Calculated properties

Formula, Symmetry, Case, Method, Remark, Result
trigonal Ga3O14SbSi2Sr3, P321, "germanium atom occupying an antimony lattice site, in the growth that favours it most", r2SCAN with HSE06 band edges, further charges may be stable, formation energy with Fermi level at valence band top (charge 0) 0.93 eV
tetragonal BiO8P2Y, I-4m2, "bismuth interstitial, in the growth that favours it most", r2SCAN with HSE06 band edges, further charges may be stable, formation energy with Fermi level at valence band top (charge +2) 0.61 eV
B-niobium pentoxide, C2/c, "titanium atom occupying a niobium lattice site, in the growth that favours it most", r2SCAN with HSE06 band edges, -, formation energy with Fermi level at valence band top (charge +3) -1.33 eV; formation energy with Fermi level at valence band top (charge +2) -0.41 eV; formation energy with Fermi level at valence band top (charge 0) 2.10 eV; formation energy with Fermi level at valence band top (charge -1) 2.96 eV
ZnSnF6, R-3, "Sb on Sn's site, in the growth that favours it most", r2SCAN with HSE06 band edges, further charges may be stable, formation energy with Fermi level at valence band top (charge 0) 1.05 eV